Simulation summary

LiCa2Os3 (P63/mmc) was studied in DFT (LDA), where its ΔE_f equals 0.04 eV/atom.
Cd3Zn7Al4Se15 (P1) was studied in r2SCANh, where its ΔE_f equals -0.89 eV/atom.
Within DFT-r2SCAN, Sc2ZrNi2CuSn3 (Imm2) is found to have a ΔE_f of -0.66 eV/atom.
Within DFT-r2SCAN, Si clathrate VIII is found to have a ΔE_f of 0.11 eV/atom.